We ran r2SCAN on PBEsol geometries on randomly placed Cu atoms on Ti sites in TiN in Fm-3m (12.0 per 100 lattice sites, or 24% of the Ti sites) and found that its electronic density of states at the Fermi energy, N(E$_F$) is 0.24 states/(eV atom).